Calculated properties

Compound & Space group & Case & Theory & Result \\
\hline
LaRhSi$_{3}$ & I4mm & applied [100]–[001] shear of +2.4% & PBEsol & minimum optical phonon frequency ω$_{min}$ at the Γ point (imaginary modes negative) 128.7 cm^-1 \\
CrMoC2 & R-3m & +2% biaxial strain in the (0001) plane, other dimensions held & rSCAN & computed VBM–CBM gap 0.00 eV \\